When a neutral nitrogen-site vacancy (site 2 of 3) in NbHf6C4N3 in #8 (42-atom cell, μ_i = μ_i(pure element)) is calculated with PET-OMAD-S (machine-learned potential), the formation energy E_f is 2.5 eV.